First-principles data

(0001) surface of β-Si3N4 covered by 6.0 NH2 and 6.0 NH per nm², reaction N-H* + SiI4 → N-SiI3* + HI (first ligand exchange), 1.50 nm² simulation cell by transition-state theory on r2SCAN+rVV10 (remark: this method missed its lab check on barriers; a lower path may exist) => log10(k/s⁻¹) from the adsorbed state at 300 °C 2.6, log10(k/s⁻¹) from the adsorbed state at 400 °C 3.9
Si(111), with one H on each top Si atom, reaction Si-H* + MoO2Cl2 → Si-MoO2Cl* + HCl (ligand exchange on a hydrogen-ended surface), 1.15 nm² simulation cell by transition-state theory on HSE06-D3(BJ)//r2SCAN+rVV10 (remark: not checked against measurements) => log10(k/s⁻¹) from the adsorbed state at 300 °C 0.9, log10(k/s⁻¹) from the adsorbed state at 400 °C 2.6
ZnO(10-10) (wurtzite, P6_3mc, bare surface), ligand transfer O* + COF2 → O-COF* + F*, which hands F to a top Zn atom (originally bonded to 3 O), in-plane supercell area: 1.34 nm2 by transition-state theory on r2SCAN+rVV10 (remark: not checked against measurements) => log10(k/s⁻¹) from the adsorbed state at 150 °C 10.9, log10(k/s⁻¹) from the adsorbed state at 250 °C 11.2, log10(k/s⁻¹) from the adsorbed state at 350 °C 11.5
otherwise clean GaN(10-10) at ε_∥ = −3.0%, reaction CH3* + H* → CH4(g) (recombinative desorption) at two bonded surface atoms (Ga-CH3 and N-H), 1.24 nm² simulation cell by transition-state theory on RPBE//r2SCAN+rVV10 (remark: r2SCAN+rVV10 missed its lab check on barriers) => log10 of the rate constant in s⁻¹ at 700 °C 1.3, log10 of the rate constant in s⁻¹ at 900 °C 3.3, log10 of the rate constant in s⁻¹ at 1100 °C 4.8
hydroxylated α-quartz SiO2(0001) with 9.7 geminal silanols per nm², etch step (*O)2SiF(OH) + HF(g) + HF(g) → (*O)SiF2(OH) + *OH + HF(g) (HF breaking the Si-O back bond, with a second HF as the proton's relay), in-plane supercell area: 1.44 nm2 by transition-state theory on ωB97M-V//r2SCAN+rVV10 with a CCSD(T) cluster correction (remark: r2SCAN+rVV10 missed its lab check on barriers; a higher saddle may lie on the way; the saddle may be that of another motion) => log10(k/s⁻¹) from the adsorbed state at 25 °C -16.7, log10(k/s⁻¹) from the adsorbed state at 250 °C -4.4, log10(k/s⁻¹) from the adsorbed state at 600 °C 2.2
bare Ru(0001), reaction OMe* + H* → MeOH (ligand's removal by adsorbed hydrogen; following MeOH → OMe* + H*), 1.01 nm² cell by transition-state theory on RPBE//r2SCAN+rVV10 (remark: not checked against measurements) => log10 of the rate constant in s⁻¹ at 100 °C -2.9, log10 of the rate constant in s⁻¹ at 200 °C 0.6, log10 of the rate constant in s⁻¹ at 300 °C 2.9, log10 of the rate constant in s⁻¹ at 400 °C 4.5
H-covered silicon (001) surface with 2×1 periodicity, apart from the reaction site, containing one subsurface P atom just under the reaction site, reaction Cl* + H* → HCl(g) (recombinative desorption) at neighbouring atoms of two dimers in one row (Si-Cl and Si-H), 2.36 nm² simulation cell by transition-state theory on r2SCAN+rVV10 (remark: this method missed its lab check on barriers; the products lie above the transition state) => log10 of the rate constant in s⁻¹ at 400 °C -1.5, log10 of the rate constant in s⁻¹ at 600 °C 1.9, log10 of the rate constant in s⁻¹ at 800 °C 4.1, log10 of the rate constant in s⁻¹ at 1000 °C 5.6
otherwise clean Si(001)-(2×1) with all first-layer atoms being Ge, reaction SiCl2* → SiCl* + Cl* (decomposition of an adsorbed fragment; the group's Cl moves to a surface Ge atom that is bonded to its site) bridging neighbouring atoms of two dimers in one row (Ge and Ge), 2.36 nm² simulation cell by transition-state theory on RPBE//r2SCAN+rVV10 (remark: r2SCAN+rVV10 missed its lab check on barriers; the reference surface relaxed to a lower form) => log10 of the rate constant in s⁻¹ at 400 °C 7.9, log10 of the rate constant in s⁻¹ at 600 °C 9.0, log10 of the rate constant in s⁻¹ at 800 °C 9.7, log10 of the rate constant in s⁻¹ at 1000 °C 10.2
amorphous HfO2 with an unpassivated surface, ligand transfer O* + COCl2 → O-COCl* + Cl*, which hands Cl to a top Hf atom (originally bonded to 5 O), in-plane supercell area: 1.19 nm2 by transition-state theory on HSE06-D3(BJ)//r2SCAN+rVV10 (remark: not checked against measurements; one patch of a glass that a learned potential made) => log10(k/s⁻¹) from the adsorbed state at 150 °C 7.3, log10(k/s⁻¹) from the adsorbed state at 250 °C 8.3, log10(k/s⁻¹) from the adsorbed state at 350 °C 9.0
OH-terminated α-Al2O3(0001) with a bridging-OH coverage of 15.3 per nm², reaction O-H* + RuCp2 → O-Ru(C5H5)* + CpH (first ligand exchange), 1.37 nm² simulation cell by transition-state theory on r2SCAN+rVV10 (remark: this method missed its lab check on barriers; a lower path may exist) => log10(k/s⁻¹) from the adsorbed state at 100 °C -33.5, log10(k/s⁻¹) from the adsorbed state at 200 °C -23.7, log10(k/s⁻¹) from the adsorbed state at 300 °C -17.3, log10(k/s⁻¹) from the adsorbed state at 400 °C -12.8
clean Si(001)-2x1 with its in-plane lattice constant changed by +3.0%, reaction C (adatom) + Si (top layer) → C (top layer) + Si (adatom) (an adatom's exchange into the top layer), 2.51 nm² simulation cell by transition-state theory on rev-vdW-DF2//r2SCAN+rVV10 (remark: not checked against measurements; a bare dimer is flat rather than buckled in some state; on this stretched face a flat dimer may be lower) => log10 of the rate constant in s⁻¹ at 400 °C 6.5, log10 of the rate constant in s⁻¹ at 600 °C 8.0, log10 of the rate constant in s⁻¹ at 800 °C 9.0, log10 of the rate constant in s⁻¹ at 1000 °C 9.7
Al(111) with 0.9 H per nm² on its terrace, etch step *AlH + *H → AlH2(g) (the Al is an adatom, and takes H from the terrace), 1.10 nm² cell by transition-state theory on rev-vdW-DF2//r2SCAN+rVV10 (remark: not checked against measurements; the products lie above the transition state; the saddle may be that of another motion) => log10 of the rate constant for crossing the barrier from the initial state, in s⁻¹, at 25 °C 11.7